- Cu3NiO4 (Fmmm): r2SCAN-L (remark: doubtful: it includes the strain energy of another functional's geometry) E$_{mix}$ (ref. CuO and NiO, both P42/mmc) -9.620 meV per atom